DFT results

V2OF5 (P1, #1); r2SCAN+U; V phonon band center 332 cm⁻¹; O phonon band center 435 cm⁻¹; F phonon band center 299 cm⁻¹
Rh2(SeO3)3 (P63/m, #176); DFT (r2SCAN); Rh phonon band center 244 cm⁻¹; Se phonon band center 259 cm⁻¹; O phonon band center 452 cm⁻¹
HoBi2O4Cl (P4/mmm, #123); DFT (r2SCAN); Ho phonon band center 128 cm⁻¹; Bi phonon band center 117 cm⁻¹; O phonon band center 401 cm⁻¹; Cl phonon band center 118 cm⁻¹
KAs4O6Br (P6/mmm, #191); r2SCAN+rVV10; K phonon band center 90 cm⁻¹; As phonon band center 227 cm⁻¹; O phonon band center 449 cm⁻¹; Br phonon band center 67 cm⁻¹
Sr2WMoO6 (P21/c); r2SCAN+U; Sr phonon band center 129 cm⁻¹; W phonon band center 192 cm⁻¹; Mo phonon band center 241 cm⁻¹; O phonon band center 410 cm⁻¹
CsCoF3 (C2/m); r2SCAN+U; Cs phonon band center 70 cm⁻¹; Co phonon band center 214 cm⁻¹; F phonon band center 251 cm⁻¹
K3NbS4 (Pnma, #62); r2SCAN+rVV10; K phonon band center 106 cm⁻¹; Nb phonon band center 223 cm⁻¹; S phonon band center 209 cm⁻¹
Na2PdP2O7 (C2/c, #15); DFT (r2SCAN); Na phonon band center 195 cm⁻¹; Pd phonon band center 185 cm⁻¹; P phonon band center 633 cm⁻¹; O phonon band center 524 cm⁻¹
zinc-blende GeSi; DFT (r2SCAN); Ge phonon band center 191 cm⁻¹; Si phonon band center 338 cm⁻¹
Ni2MnTi3(PO4)6 (R3); r2SCAN+U; Ni phonon band center 176 cm⁻¹; Mn phonon band center 215 cm⁻¹; Ti phonon band center 338 cm⁻¹; P phonon band center 641 cm⁻¹; O phonon band center 510 cm⁻¹
Y2Zr2O7 (Fd-3m); DFT (r2SCAN); Y phonon band center 143 cm⁻¹; Zr phonon band center 223 cm⁻¹; O phonon band center 408 cm⁻¹
Hf2S (P63/mmc); DFT (r2SCAN); Hf phonon band center 125 cm⁻¹; S phonon band center 290 cm⁻¹
Ba3BiO3Cl3 (Pnma, #62); r2SCAN+rVV10; Ba phonon band center 98 cm⁻¹; Bi phonon band center 111 cm⁻¹; O phonon band center 361 cm⁻¹; Cl phonon band center 133 cm⁻¹
In3GaSb4 (P-43m, #215); r2SCAN+rVV10; mean phonon frequency 124 cm⁻¹; Debye temperature ΘD based on the mean phonon frequency ⟨ω⟩ 238 K; max. phononic bandgap width 0 cm⁻¹; zero-point energy correction 23.1 meV/atom; heat capacity per unit mass at constant volume and 298 K 0.213 J/g·K
Gd3SbO3 (C2/m); DFT (r2SCAN); Gd phonon band center 123 cm⁻¹; Sb phonon band center 107 cm⁻¹; O phonon band center 366 cm⁻¹
Pr3Si2S8I (C2/c, #15); DFT (r2SCAN); Pr phonon band center 101 cm⁻¹; Si phonon band center 403 cm⁻¹; S phonon band center 249 cm⁻¹; I phonon band center 70 cm⁻¹
GdMoO4Br (P-1, #2); DFT (r2SCAN); Gd phonon band center 121 cm⁻¹; Mo phonon band center 298 cm⁻¹; O phonon band center 426 cm⁻¹; Br phonon band center 99 cm⁻¹
bodieite (Bi2(SO4)(TeO3)2); DFT (r2SCAN); Bi phonon band center 97 cm⁻¹; Te phonon band center 185 cm⁻¹; S phonon band center 659 cm⁻¹; O phonon band center 433 cm⁻¹
K2CdCr2O8·2H2O (P-1, #2); DFT (r2SCAN); K phonon band center 126 cm⁻¹; Cd phonon band center 119 cm⁻¹; Cr phonon band center 444 cm⁻¹; O phonon band center 420 cm⁻¹; H phonon band center 1663 cm⁻¹
SrCuF4 (I4/mcm, #140); DFT (r2SCAN); Sr phonon band center 150 cm⁻¹; Cu phonon band center 216 cm⁻¹; F phonon band center 278 cm⁻¹
TiP2O6F2 (P-3, #147); r2SCAN+rVV10; Ti phonon band center 328 cm⁻¹; P phonon band center 651 cm⁻¹; O phonon band center 520 cm⁻¹; F phonon band center 376 cm⁻¹
Cs2Al2O(AsO4)2 (P-1, #2); DFT (r2SCAN); Cs phonon band center 56 cm⁻¹; Al phonon band center 481 cm⁻¹; As phonon band center 329 cm⁻¹; O phonon band center 463 cm⁻¹
PbSbF7 (P-1); r2SCAN+rVV10; Pb phonon band center 70 cm⁻¹; Sb phonon band center 248 cm⁻¹; F phonon band center 312 cm⁻¹
BaCaGaF7 (P2/c, #13); DFT (r2SCAN); Ba phonon band center 95 cm⁻¹; Ca phonon band center 230 cm⁻¹; Ga phonon band center 263 cm⁻¹; F phonon band center 286 cm⁻¹
zirconium tetrachloride (ZrCl4) (P2/c, #13); r2SCAN+rVV10; Zr phonon band center 179 cm⁻¹; Cl phonon band center 177 cm⁻¹
Li3Ba2NbN4 (C2/c, #15); DFT (r2SCAN); Li phonon band center 389 cm⁻¹; Ba phonon band center 94 cm⁻¹; Nb phonon band center 268 cm⁻¹; N phonon band center 400 cm⁻¹
Mg2In2Te5 (P-3m1, #164); r2SCAN+rVV10; Mg phonon band center 185 cm⁻¹; In phonon band center 116 cm⁻¹; Te phonon band center 94 cm⁻¹
Ni2MnGeO6 (R3, #146); r2SCAN+U; Ni phonon band center 244 cm⁻¹; Mn phonon band center 332 cm⁻¹; Ge phonon band center 262 cm⁻¹; O phonon band center 483 cm⁻¹
Al2VO5 (Cmcm); r2SCAN+U; Al phonon band center 411 cm⁻¹; V phonon band center 344 cm⁻¹; O phonon band center 492 cm⁻¹
MgAl2TeSe3 (P1); r2SCAN+rVV10; Mg phonon band center 238 cm⁻¹; Al phonon band center 307 cm⁻¹; Te phonon band center 106 cm⁻¹; Se phonon band center 142 cm⁻¹
LiAlSiO4·H2O (Pna21); DFT (r2SCAN); Li phonon band center 432 cm⁻¹; Al phonon band center 487 cm⁻¹; H phonon band center 1672 cm⁻¹; Si phonon band center 599 cm⁻¹; O phonon band center 487 cm⁻¹
NiMoF6 (R-3, #148); r2SCAN+U; Ni phonon band center 231 cm⁻¹; Mo phonon band center 262 cm⁻¹; F phonon band center 300 cm⁻¹